DFT results

With HSE06 hybrid DFT, we obtain for Y2Pt2In (space group P4/mbm) an atomic volume of 22.0 Å^3/atom.